Calculated properties

Q: What does rev-vdW-DF2//r²SCAN+rVV10 give for the reaction O-H* + O-Y(MeCp)2* → (O)2Y(MeCp)* + MeCpH (later ligand exchange; following O-H* + Y(MeCp)3 → O-Y(MeCp)2* + MeCpH; the grafted Y is bonded to one O and one OH of the surface) on bixbyite-phase Y2O3(111) with a hydroxyl coverage of 3.1 bridging OH per nm² (A_cell = 1.94 nm²) (remark: not checked against measurements)?
A: The desorption energy of the gas-phase product is -0.04 eV.

Task: estimate the rev-vdW-DF2//r²SCAN+rVV10 result for the reaction O-H* + Ta(NtBu)(NMe2)3 → O-Ta(NtBu)(NMe2)2* + HNMe2 (first ligand exchange) on α-Al2O3(0001) bearing 15.3 bridging OH per nm² (hydroxylated) (A_cell = 1.37 nm²) (remark: not checked against measurements; includes a rearrangement after desorption; other bonds change too).
Answer: desorption energy of the gas-phase product -1.12 eV

Q: What does rev-vdW-DF2//r²SCAN+rVV10 give for the ligand transfer F* + BBr3 → Br* + BFBr2, which hands Br to a top Zr atom (originally bonded to 5 F and 3 O) on F-covered monoclinic ZrO2(-111), 18.0 F atoms/nm² (1.33 nm² slab cell) (remark: not checked against measurements; includes a rearrangement after desorption; the starting site has a lower form; the surface is metastable, as it has a lower form)?
A: The product desorption energy is -0.36 eV.

Q: What does RPBE//r²SCAN+rVV10 give for the etch step (*NH)3SiF + HF(g) + HF(g) → (*NH)2SiF2 + *NH2 + HF(g) (HF breaking the Si-N back bond, with a second HF as the proton's relay; NH in place of three of the site's O neighbours) on OH-terminated α-cristobalite SiO2(101) (4.9 single silanols/nm²) (1.63 nm² slab cell) (remark: not checked against measurements; a better way to the gas may need less)?
A: The product desorption energy is 0.14 eV.

Task: estimate the HSE06-D3(BJ)//r²SCAN+rVV10 result for the ligand transfer F* + SiHCl(CH3)2 → H* + SiFCl(CH3)2, which hands H to a top Al atom (originally bonded to 4 F and 2 O) on amorphous AlOF (a-AlOF) (1.39 nm² slab cell) (remark: not checked against measurements; includes a rearrangement after desorption; one site of one small amorphous model; the starting site has a lower form).
Answer: product desorption energy -0.12 eV

Q: What does RPBE//r²SCAN+rVV10 give for the etch step (*Ge)GeI3 + I(g) → *Ge• + GeI4(g) (I• breaking the last Ge-Ge back bond) on Ge(111) with one H on each top Ge atom (1.25 nm² slab cell) (remark: not checked against measurements; its electronic state is in doubt; other bonds change too)?
A: The product desorption energy is -0.27 eV.

Q: What does rev-vdW-DF2//r²SCAN+rVV10 give for the etch step *NH2 + *NH → *N + NH3(g) (NH3 forming from NH2 and a neighbouring NH; once the site has reacted with 3 HBr) on TiN(100) at zero adsorbate coverage (1.16 nm² slab cell) (remark: not checked against measurements; its electronic state is in doubt; the reference surface relaxed to a lower form)?
A: The product desorption energy is 1.10 eV.

Task: estimate the r²SCAN+rVV10 result for the etch step (*Si)2(*SiF)SiF → the surface without it + SiF2(g) (SiF2 leaving, with its neighbour's F; doped with As; As in place of a subsurface Si, two bonds from the site) on (2×1)-reconstructed Si(100) surface with each dimer atom capped by a single F (A_cell = 1.18 nm²) (remark: this method missed its lab check on desorption; for the first to leave a perfect terrace; for very heavy doping, and the dopant's effect is uncertain by about 0.1 eV).
Answer: desorption energy of the gas-phase product 0.52 eV

Q: What does r²SCAN+rVV10 give for the etch step *Ru + *Br → RuBr(g) (the Ru is an adatom, and takes Br from the terrace) on Ru(10-10) with 1.1 Br per nm² on its terrace (0.92 nm² cell) (remark: not checked against measurements; its electronic state is in doubt; r2SCAN+rVV10's magnetism here may be an artefact; the open-shell product is less sure)?
A: The product desorption energy is 6.44 eV.

Task: estimate the rev-vdW-DF2//r²SCAN+rVV10 result for the ligand transfer Cl* + SiI(CH3)3 → I* + SiCl(CH3)3, which hands I to a top Mg atom (originally bonded to 5 Cl) on MgCl2(10-14) surface (1.56 nm² slab cell) (remark: not checked against measurements; includes a rearrangement after desorption).
Answer: product desorption energy -0.02 eV

Task: estimate the rev-vdW-DF2//r²SCAN+rVV10 result for the reaction NH3(g) + CH3* → NH2* + CH4(g) (exchange with a surface group; the molecule's H atom bonds to the surface group's C atom, and the rest of the molecule stays on the surface) at a surface In atom on otherwise uncovered (10-10) surface of InN (with an H-terminated N neighbour, 1.61 nm² supercell) (remark: not checked against measurements; includes a rearrangement after desorption).
Answer: desorption energy of the gaseous product -0.15 eV

Task: estimate the rev-vdW-DF2//r²SCAN+rVV10 result for the etch step *Ir + *OH + HF(g) → *Ir-F + H2O(g) (HF turning OH into H2O; once the site has reacted with 1 HF) on IrO2(110) at zero adsorbate coverage (1.20 nm² slab cell) (remark: not checked against measurements; a better way to the gas may need less; a structure isn't fully relaxed; its electronic state is in doubt; other bonds change too).
Answer: product desorption energy 2.30 eV

Q: What does HSE06-D3(BJ)//r²SCAN+rVV10 give for the etch step (*N)2(*NH)Si(OH) + HF(g) + H2O(g) → (*N)(*NH)SiF(OH) + *NH + H2O(g) (HF breaking the Si-N back bond (to *N), with H2O as the proton's relay) on β-Si3N4(0001) with surface group densities of 6.0 nm⁻² for OH and 6.0 nm⁻² for NH (A_cell = 1.50 nm²) (remark: not checked against measurements; a better way to the gas may need less; the surface is metastable, as it has a lower form)?
A: The desorption energy of the gas-phase product is 0.50 eV.

Q: What does rev-vdW-DF2//r²SCAN+rVV10 give for the etch step *GaCl2 + *N + HF(g) + HF(g) → *GaCl2-F + *N-H + HF(g), where F is shared with Ga and Ga (HF splitting its H-F bond over GaCl2 and N, with a second HF as the proton's relay) on GaN(0001) with Cl at three quarters of a monolayer relative to the top Ga layer (1.05 nm² slab cell) (remark: not checked against measurements; a better way to the gas may need less; other bonds change too; the polar slab has an unscreened field; the product isn't quite the equation's)?
A: The product desorption energy is 0.09 eV.

Task: estimate the rev-vdW-DF2//r²SCAN+rVV10 result for the etch step *OH + *OH → *O + H2O(g) (H2O forming from OH and a neighbouring OH; once the site has reacted with 2 HF) on bare β-Ga2O3(010) (1.37 nm² cell) (remark: not checked against measurements; a better way to the gas may need less; the product is barely a minimum; the surface is metastable, as it has a lower form).
Answer: desorption energy of the gas-phase product 0.99 eV